According to r²SCAN, a neutral Sc antisite on the Zn site (Sc$_{\mathrm{Zn}}$) (next to 8 Sc, 3 Si and 3 Zn) in rhombohedral Zn$_{3}$Sc$_{4}$Si in R$\bar{3}$m, #166 (supercell size: 32 atoms, reference: pure elements) has a formation energy of 1.41 eV.

According to HSE06, the neutral Bi self-interstitial (Bi$_{\mathrm{i}}$) in orthorhombic Bi$_{2}$Sn$_{2}$Ca in Cmcm, #63 (supercell size: 30 atoms, reference: pure elements) (remark: doubtful: it includes the strain energy of another functional's geometry) has a formation energy of 0.97 eV.

According to PET-OMAD-S (machine-learned potential), a neutral Pd vacancy (site 1 of 2) in IrPd3 in I4/mmm (32-atom cell, Ir-rich) has a formation energy of 1.69 eV.

At the r2SCAN+SOC level, a neutral Nb antisite on the Ti site (Nb$_{\mathrm{Ti}}$) in trigonal NbHf$_{4}$TiC$_{6}$ in P3m1, #156 (supercell size: 48 atoms, reference: pure elements) (remark: doubtful: it includes the strain energy of another functional's geometry) shows a formation energy of 0.20 eV.

At the r²SCAN level, a neutral Pd antisite on the Zn site (Pd$_{\mathrm{Zn}}$) (8-fold site) in tetragonal Zn$_{4}$PdHf in P4/mmm, #123 (supercell size: 24 atoms, reference: pure elements) shows a formation energy of -0.37 eV.

At the MACE-MPA-0 (machine-learned potential) level, a neutral interstitial O atom (O$_{\mathrm{i}}$) in trigonal Pt$_{3}$SnSSe$_{7}$ in P3m1, #156 (supercell size: 48 atoms, reference: pure elements) (remark: doubtful: it includes the strain energy of another functional's geometry) shows a formation energy of -0.28 eV.

According to PET-OMat-S (machine-learned potential), a neutral vacancy on the Mn sublattice (V$_{\mathrm{Mn}}$) (next to 6 Mn) in trigonal GaMn$_{8}$Zr$_{3}$ in P3m1, #156 (supercell size: 36 atoms, reference: pure elements) has a formation energy of 1.82 eV.

According to r²SCAN, a neutral vacancy on the Al sublattice (V$_{\mathrm{Al}}$) (site 3 of 3) in orthorhombic AlInP$_{2}$ in Pmm2, #25 (supercell size: 24 atoms, reference: pure elements) (remark: doubtful: it includes the strain energy of another functional's geometry) has a formation energy of 5.41 eV.

According to PET-OMat-S (machine-learned potential), a neutral vacancy on the Ag sublattice (V$_{\mathrm{Ag}}$) (site 2 of 2) in tetragonal AlGaAg$_{2}$O$_{4}$ in I$\bar{4}$, #82 (supercell size: 32 atoms, reference: pure elements) has a formation energy of 0.44 eV.

At the PBEsol level, a neutral Ti antisite on the In site (Ti$_{\mathrm{In}}$) in hexagonal InZnTi$_{4}$N$_{2}$ in P$\bar{6}$m2, #187 (supercell size: 32 atoms, reference: pure elements) shows a formation energy of 0.76 eV.

According to r²SCAN, a neutral Pb antisite on the Th site (Pb$_{\mathrm{Th}}$) in monoclinic PbThRb$_{2}$S$_{4}$ in P2/m, #10 (supercell size: 32 atoms, reference: pure elements) has a formation energy of 7.04 eV.

At the SevenNet-0 (machine-learned potential) level, a neutral Nb antisite on the Ti site (Nb$_{\mathrm{Ti}}$) in rhombohedral AlRu$_{4}$Nb$_{2}$Ti in R$\bar{3}$m, #166 (supercell size: 32 atoms, reference: pure elements) shows a formation energy of 1.21 eV.